{"formula": "tetragonal NaPN2", "sg": "I-42d", "case": "constrained to the CuPN2 lattice", "xc": "r²SCAN", "low-frequency dielectric constant": 7}
{"formula": "orthorhombic Cu3TaS2Te2", "sg": "Cmm2", "case": "external pressure of 6 GPa", "xc": "PBEsol", "remark": "without LO-TO splitting", "highest phonon wavenumber at q = 0 (without LO–TO splitting) [cm⁻¹]": 400}
{"formula": "cubic MgAuSb", "sg": "F-43m", "case": "constrained to the MgPtSb lattice", "xc": "PBEsol", "intrinsic resistivity at 300 K [uOhm cm]": 20}
{"formula": "rhombohedral La2Rh3Ge", "sg": "R-3m", "xc": "r²SCAN+SOC", "mean density of states in a window of roughly ±0.2 eV centred on EF [states/eV per atom]": 0.474}
{"formula": "orthorhombic PtSi2", "sg": "Pnnm", "xc": "r²SCAN", "intrinsic resistivity at 300 K [uOhm cm]": 27}
{"formula": "tetragonal Rb2HfCl4Br2", "sg": "I4/mmm", "xc": "GAM", "volume per atom [A^3/atom]": 32}
{"formula": "rhombohedral CsN3", "sg": "R-3m", "xc": "PBEsol", "calculated band gap [eV]": 3.9}
{"formula": "MgTe", "sg": "Fm-3m", "case": "+1.5% biaxial strain in the (111) plane", "xc": "LAK", "calculated band gap [eV]": 0.8, "lab value": "unstrained MgTe (phase not stated): band gap = 3.49 eV"}